First-principles data

Task: estimate the rev-vdW-DF2 result for the reaction SiOC(CH3)(CHC(CH3)(O))* → acac* + Si* on Co/Si-terminated CoSi2(110) (acac: acetylacetonate).
Answer: breaking O-Si bond distance at the TS 2.73 angstrom, imaginary frequency of the transition state (magnitude, rigid slab) 111 cm-1, q$_{ads}$(TS), net Bader charge -1.85 e and zero-point energy contribution to the forward activation barrier -0.02 eV